LAK predicts that the neutral point defect Al_{Rh} in hexagonal Al3RhMg2 (P63/mmc) (36-atom cell, from the pure elements) (remark: doubtful: it includes the strain energy of another functional's geometry) has an E_f of 2.34 eV. r2SCAN+SOC gives C substituting for N in Zr5Ge3N (P63/mcm) (1 in 4) a mean density of states in a window of roughly ±0.4 eV centred on EF of 0.445 states/eV per atom. DFT-PBEsol gives the neutral point defect Ti_{Al} in tetragonal AlRu4Ti5 (P4/mmm) (40-atom cell) a mean density of states in a window of roughly ±0.4 eV centred on EF of 0.470 states/eV per atom. EAM (force field) gives trigonal Ni2PdCo(11-20) surface (P3m1) (7.7 Å film) a surface formation energy of 1.84 J/m2. BEEF-vdW gives cubic CoKRb2H6(110) surface (Fm-3m) (11.7 Å film) an E_vac − E_CBM of 2.51 eV. TASK predicts that pyrite-type SnN2(001) surface (12.7 Å film) has an E_vac − E_CBM of 3.02 eV. rev-vdW-DF2 gives substitutional bismuth on the aluminum site in Cr3Si-type Mo3Al (1 out of 8) (remark: doubtful: it includes the strain energy of another functional's geometry) an energy of substitution of 2.78 eV. As measured, GeO2 (rutile, P42/mnm) has a band gap of 4.6 eV. DFT-HSE06 predicts that tetragonal germania (I-4) has a theoretical widest DOS gap near the Fermi level EF of 5.772 eV and a theoretical E_LUMO − E_HOMO of 5.772 eV. r2SCAN+SOC predicts that the point defect Au_{Mg} (14-fold site) in tetragonal Al2Mg6Ba (P4/mmm) (2.08% Au) has a mean density of states in a window of roughly ±0.4 eV centred on EF of 0.409 states/eV per atom. DFT-PBEsol predicts that the point defect Cs_{Ba} (12-fold site) in tetragonal InSrBa2 (P4mm) (1 in 16) has an energy of substitution of 0.46 eV. DFT-r2SCAN gives the point defect Pt_{Rh} in cubic Rh3Nb (Pm-3m) (3.7% Pt) a unit-cell parameter a of 3.870 Å, an average bond length at the dopant site (12 nearest neighbors) of 2.752 Å and a relative change in mean atomic volume of 0.260 %. PET-MAD-S 1.6 (machine-learned potential) gives tetragonal PtTi2Si2 (P4/mbm) (remark: without LO-TO splitting) a highest phonon wavenumber at q = 0 (without LO–TO splitting) of 469 1/cm. OFR2 predicts that cubic Pd6BBi2 (Fm-3m) (remark: doubtful: it includes the strain energy of another functional's geometry) has a formation enthalpy of -0.23 eV/atom. DFT-HSE06 predicts that triclinic Ge8Ru2AsP7 (P1) (middle pair) has a theoretical widest DOS gap near the Fermi level EF of 1.887 eV and a theoretical E_LUMO − E_HOMO of 1.887 eV. DFT-HSE06 predicts that the (10-10) surface of Ta2Co3Sn (P63/mmc) (4.3 Å film) has a mean density of states in a window of roughly ±0.2 eV centred on EF of 0.584 states/eV per atom. DFT-HSE06 predicts that Pt substituting for Ir in RhIrB2O6 (R-3) (1 in 4) (remark: doubtful: the run may have ended in a false, metastable or unconverged electronic or spin state) has a theoretical widest DOS gap near the Fermi level EF of 1.442 eV and a theoretical E_LUMO − E_HOMO of 0.000 eV.